Calculated properties

When Cd(C3H4N2)(H2O)5²⁺ (aq) (octahedral, singlet, ligand bound by 1 ring N, protonated at ring N; ligand, in any protonation state: imidazole) is calculated with B3LYP-D4/C-PCM with no outer waters, the Cd–N_ring bond distance is 2.234 Å, the d_min(Cd–OH2) is 2.350 Å and the maximum Cd–O distance to coordinated water is 2.382 Å.